| Formula | Space group | Case | Functional | Result |
|---|---|---|---|---|
| W26C27H | Amm2 | no spin | r2SCAN meta-GGA | density 15.04 g cm⁻³; cohesive energy 7.77 eV per atom; total DOS at the Fermi energy 0.215 per eV per atom |
| Bi2S | P2/m, monoclinic | - | r2SCAN+rVV10 | density 8.15 g cm⁻³; decomposition energy ΔEd (compound minus competing phases) 57 meV per atom; cohesive energy 2.92 eV per atom; total DOS at the Fermi energy 0.00 per eV per atom |
| TiRh3Zn2 | P4/nmm, tetragonal | - | r2SCAN meta-GGA | density 9.89 g cm⁻³; decomposition energy ΔEd (compound minus competing phases) 7 meV per atom; cohesive energy 4.73 eV per atom; total DOS at the Fermi energy 0.33 per eV per atom |
| WIr4Pb | I4/mmm, tetragonal | - | r2SCAN meta-GGA | density 17.88 g cm⁻³; decomposition energy ΔEd (compound minus competing phases) 115 meV per atom; cohesive energy 6.68 eV per atom; total DOS at the Fermi energy 0.59 per eV per atom |
| LaPd5In2 | I4/mmm | - | r2SCAN meta-GGA | density 10.29 g cm⁻³; decomposition energy ΔEd (compound minus competing phases) 42 meV per atom; cohesive energy 4.34 eV per atom; total DOS at the Fermi energy 0.32 per eV per atom |
| RbSc4S6 | P2/m, monoclinic | - | r2SCAN meta-GGA | density 2.89 g cm⁻³; decomposition energy ΔEd (compound minus competing phases) 29 meV per atom; cohesive energy 5.27 eV per atom; total DOS at the Fermi energy 0.29 per eV per atom |
| W2SeS3 | Pbcm, orthorhombic | - | r2SCAN+rVV10 | density 7.99 g cm⁻³; decomposition energy ΔEd (compound minus competing phases) 0 meV per atom; cohesive energy 5.61 eV per atom |
| ScSbO4 | P21/c | - | r2SCAN+rVV10 | density 5.44 g cm⁻³; decomposition energy ΔEd (compound minus competing phases) -80 meV per atom; cohesive energy 5.69 eV per atom |
| KHf2TaN4 | P63mc, hexagonal | - | r2SCAN meta-GGA | density 10.27 g cm⁻³; decomposition energy ΔEd (compound minus competing phases) 104 meV per atom; cohesive energy 6.53 eV per atom; total DOS at the Fermi energy 0.16 per eV per atom |
| Co3Ga2 | P4/mmm | - | r2SCAN meta-GGA | density 9.06 g cm⁻³; decomposition energy ΔEd (compound minus competing phases) 18 meV per atom; cohesive energy 4.08 eV per atom; total DOS at the Fermi energy 0.51 per eV per atom |
| Pd21PtGe8Te6 | Cm, monoclinic | - | r2SCAN meta-GGA | density 9.89 g cm⁻³; decomposition energy ΔEd (compound minus competing phases) 44 meV per atom; cohesive energy 4.22 eV per atom; total DOS at the Fermi energy 0.30 per eV per atom |
| CsTh2Te3 | P63/mmc | - | r2SCAN meta-GGA | density 6.98 g cm⁻³; decomposition energy ΔEd (compound minus competing phases) 61 meV per atom; cohesive energy 4.54 eV per atom; total DOS at the Fermi energy 0.63 per eV per atom |